{"compound": "LuScNiO4", "space_group": "I4mm, #107", "method": "GGA-PBEsol", "cell volume per atom [Å3/atom]": 10.7}
{"compound": "SrCeCuO4", "space_group": "I4mm, #107", "system": "at 15 GPa", "method": "GGA-PBE", "cell volume per atom [Å3/atom]": 12.0}
{"compound": "AlB2N3", "space_group": "P3m1, #156", "system": "at 1 GPa", "method": "rev-vdW-DF2", "cell volume per atom [Å3/atom]": 8.2}
{"compound": "PbCdSSe", "space_group": "P3m1, #156", "system": "+0.5% uniaxial strain along [11-20]", "method": "GGA-PBE", "cell volume per atom [Å3/atom]": 25.5}